{"formula": "hexagonal LiBaBi", "sg": "No. 187", "xc": "GGA-PBEsol", "E_f [eV per atom]": -0.83}
{"formula": "LaAuZn2Sn", "sg": "I4mm", "xc": "HSE", "E_f [eV per atom]": -0.60}
{"formula": "triclinic Nb2O2I3Br", "sg": "No. 1", "xc": "GGA-PBEsol", "remark": "doubtful: it includes the strain energy of another functional's geometry", "E_f [eV per atom]": -1.54}
{"formula": "monoclinic Ga6P3SbAs2", "sg": "No. 8", "xc": "MACE-MPA-0 (machine-learned potential)", "E_f [eV per atom]": -0.33}
{"formula": "KSbS2", "sg": "P-3m1", "xc": "PET-OMAD-S+D3(BJ) (machine-learned potential)", "E_f [eV per atom]": -0.83}
{"formula": "BaZn2AgSi", "sg": "I4mm", "xc": "HSE", "E_f [eV per atom]": -0.24}
{"formula": "rhombohedral Sb2Ga2Al3As7", "sg": "No. 160", "xc": "r2SCAN+D3(BJ)", "E_f [eV per atom]": -0.21}
{"formula": "tetragonal LaPd4Zn2", "sg": "No. 139", "xc": "AM05", "remark": "doubtful: it includes the strain energy of another functional's geometry", "E_f [eV per atom]": -0.62}
{"formula": "Cs2LiSb", "sg": "F-43m", "xc": "GGA-PBEsol", "E_f [eV per atom]": -0.33}
{"formula": "orthorhombic IrPt2Cu", "sg": "No. 47", "xc": "r²SCAN", "E_f [eV per atom]": 0.00}
{"formula": "In3Al2GaN6", "sg": "C2/m", "xc": "HSE", "E_f [eV per atom]": -0.20}
{"formula": "tetragonal Mg3Co2Ga", "sg": "No. 123", "xc": "HSE", "remark": "doubtful: it relaxed to a cell whose proportions differ from the given one's by over 8%", "E_f [eV per atom]": -0.06}
{"formula": "Li5Ag", "sg": "P-62m", "xc": "MACE-MPA-0 (machine-learned potential)", "E_f [eV per atom]": -0.10}
{"formula": "tetragonal Cu2FeCl4", "sg": "No. 121", "xc": "HSE", "E_f [eV per atom]": -0.92}
{"formula": "PbGeSi4", "sg": "P3m1", "xc": "HSE", "remark": "doubtful: it includes the strain energy of another functional's geometry", "E_f [eV per atom]": 0.24}
{"formula": "cubic RbKO", "sg": "No. 216", "xc": "SevenNet-0 (machine-learned potential)", "E_f [eV per atom]": -0.99}
{"formula": "hexagonal Mg3Pt2AuGa3", "sg": "No. 189", "xc": "AM05", "E_f [eV per atom]": -0.57}
{"formula": "tetragonal Ti3TaRu4", "sg": "No. 123", "xc": "PET-OMat-S (machine-learned potential)", "E_f [eV per atom]": -0.65}
{"formula": "monoclinic Pd2Te2IBr3", "sg": "No. 6", "xc": "r2SCAN+D3(BJ)", "E_f [eV per atom]": -0.52}
{"formula": "monoclinic CsRbPbZn2S4", "sg": "No. 8", "xc": "rSCAN", "remark": "doubtful: it includes the strain energy of another functional's geometry", "E_f [eV per atom]": -1.04}
{"formula": "cubic Mg2YAg", "sg": "No. 216", "xc": "MS0", "E_f [eV per atom]": -0.24}
{"formula": "monoclinic Mg2Mn2S3Te", "sg": "No. 6", "xc": "HSE", "E_f [eV per atom]": -1.17}
{"formula": "tetragonal Nb4MoAl", "sg": "No. 123", "xc": "rev-vdW-DF2", "remark": "doubtful: it includes the strain energy of another functional's geometry", "E_f [eV per atom]": -0.11}
{"formula": "orthorhombic K2ScRuO6", "sg": "No. 38", "xc": "revTPSS", "remark": "doubtful: it includes the strain energy of another functional's geometry", "E_f [eV per atom]": -1.57}